Computed values

r²SCAN+rVV10 predicts that HfZrMoCu (F-43m, No. 216) has a N(E) within ~0.2 eV of E_F of 0.668 states/eV per atom and a mean Fermi velocity ⟨v_F⟩ of 4.373 10⁵ m/s.